rock salt AlN with In on 16.7% of the cation sites, stress-free, one quasi-random Al40In8N48 cell; HSE06 on r2SCAN+rVV10 geometries (remark: not checked against measurements); ΔEv relative to wurtzite (anion alignment): 0.73 eV; conduction band minimum relative to that of the wurtzite phase, anion-aligned: 1.34 eV
rock-salt Al0.67Sc0.33N doped with 8.33 at.% Lu (cation basis), relaxed lattice parameters and positions (zero stress), one Al28Sc16Lu4N48 SQS, no configurational averaging; HSE06 on r2SCAN+rVV10 geometries (remark: not checked against measurements); ΔEv relative to wurtzite (anion alignment): 1.18 eV; conduction band minimum relative to that of the wurtzite phase, anion-aligned: -1.16 eV
layered hexagonal (held flat) Al0.83Sc0.17N with In on 2.08% of the cation sites, stress-free, one quasi-random Al39Sc8InN48 cell; HSE06 on r2SCAN+rVV10 geometries (remark: not checked against measurements); ΔEv relative to wurtzite (anion alignment): 1.31 eV; conduction band minimum relative to that of the wurtzite phase, anion-aligned: -0.25 eV
zinc blende ZnO with Be on 33.3% of the cation sites, stress-free, one quasi-random Zn32Be16O48 cell; HSE06 on r2SCAN+rVV10 geometries (remark: not checked against measurements); ΔEv relative to wurtzite (anion alignment): 0.00 eV; conduction band minimum relative to that of the wurtzite phase, anion-aligned: -0.12 eV
Zn+Zr co-substituted AlN in the zinc blende structure (cation site fractions: Zn 25%, Zr 25%), relaxed lattice parameters and positions (zero stress), one Al24Zn12Zr12N48 SQS, no configurational averaging; HSE06 on r2SCAN+rVV10 geometries (remark: not checked against measurements); ΔEv relative to wurtzite (anion alignment): -0.11 eV; conduction band minimum relative to that of the wurtzite phase, anion-aligned: -0.52 eV
rock salt GaN with Ca on 12.5% of the cation sites and Hf on 12.5% of the cation sites, stress-free, one quasi-random Ga36Ca6Hf6N48 cell; HSE06 on r2SCAN+rVV10 geometries (remark: not checked against measurements); ΔEv relative to wurtzite (anion alignment): -0.35 eV; conduction band minimum relative to that of the wurtzite phase, anion-aligned: 0.16 eV
rock-salt AlN doped with 33.3 at.% Sc (cation basis), relaxed lattice parameters and positions (zero stress), one Al32Sc16N48 SQS, no configurational averaging; HSE06 on r2SCAN+rVV10 geometries (remark: not checked against measurements); ΔEv relative to wurtzite (anion alignment): 1.18 eV; conduction band minimum relative to that of the wurtzite phase, anion-aligned: -0.88 eV
rock-salt ZnO doped with 41.7 at.% Cd (cation basis), relaxed lattice parameters and positions (zero stress), one Zn28Cd20O48 SQS, no configurational averaging; HSE06 on r2SCAN+rVV10 geometries (remark: not checked against measurements); ΔEv relative to wurtzite (anion alignment): 0.22 eV; conduction band minimum relative to that of the wurtzite phase, anion-aligned: 0.04 eV
NaCl-type GaN with Si on 6.25% of cation sites, compensated by 2.08% cation-site vacancies, relaxed lattice parameters and positions (zero stress), one Ga44Si3N48 SQS, no configurational averaging; HSE06 on r2SCAN+rVV10 geometries (remark: not checked against measurements); ΔEv relative to wurtzite (anion alignment): -0.96 eV; conduction band minimum relative to that of the wurtzite phase, anion-aligned: -1.15 eV
rock salt Zn0.67Mg0.33O with Y on 8.33% of the cation sites and compensating vacancies on 4.17% of the cation sites, stress-free, one quasi-random Zn26Mg16Y4O48 cell; HSE06 on r2SCAN+rVV10 geometries (remark: not checked against measurements); ΔEv relative to wurtzite (anion alignment): 0.12 eV; conduction band minimum relative to that of the wurtzite phase, anion-aligned: 0.68 eV
Ca+Hf co-substituted AlN in the zinc blende structure (cation site fractions: Ca 12.5%, Hf 12.5%), relaxed lattice parameters and positions (zero stress), one Al36Ca6Hf6N48 SQS, no configurational averaging; HSE06 on r2SCAN+rVV10 geometries (remark: not checked against measurements); ΔEv relative to wurtzite (anion alignment): -0.30 eV; conduction band minimum relative to that of the wurtzite phase, anion-aligned: -0.31 eV
rock-salt Ga0.75Sc0.25N doped with 2.08 at.% La (cation basis), relaxed lattice parameters and positions (zero stress), one Ga35Sc12LaN48 SQS, no configurational averaging; HSE06 on r2SCAN+rVV10 geometries (remark: not checked against measurements); ΔEv relative to wurtzite (anion alignment): 0.73 eV; conduction band minimum relative to that of the wurtzite phase, anion-aligned: -0.40 eV
calcium- and oxygen-doped cubic rocksalt Al0.67Sc0.33N (2.08% of cation sites and 2.08% of anion sites, respectively), relaxed lattice parameters and positions (zero stress), one Al31Sc16CaN47O SQS, no configurational averaging; HSE06 on r2SCAN+rVV10 geometries (remark: not checked against measurements); ΔEv relative to wurtzite (anion alignment): 1.05 eV; conduction band minimum relative to that of the wurtzite phase, anion-aligned: -1.01 eV
zinc blende GaN with O on 12.5% of the anion sites and compensating vacancies on 4.17% of the cation sites, stress-free, Ga46N42O6 cell; HSE06 on r2SCAN+rVV10 geometries (remark: not checked against measurements); ΔEv relative to wurtzite (anion alignment): -0.01 eV; conduction band minimum relative to that of the wurtzite phase, anion-aligned: -0.22 eV
rock salt GaN with Be on 4.17% of the cation sites and O on 4.17% of the anion sites, stress-free, one quasi-random Ga46Be2N46O2 cell; HSE06 on r2SCAN+rVV10 geometries (remark: not checked against measurements); ΔEv relative to wurtzite (anion alignment): 0.18 eV; conduction band minimum relative to that of the wurtzite phase, anion-aligned: -1.05 eV
layered hexagonal AlN co-doped with 6.25 cat% Zn and 2.08 cat% Mo, held flat, relaxed lattice parameters and positions (zero stress), one Al44Zn3MoN48 SQS, no configurational averaging; HSE06 on r2SCAN+rVV10 geometries (remark: not checked against measurements); ΔEv relative to wurtzite (anion alignment): 0.76 eV; conduction band minimum relative to that of the wurtzite phase, anion-aligned: 0.09 eV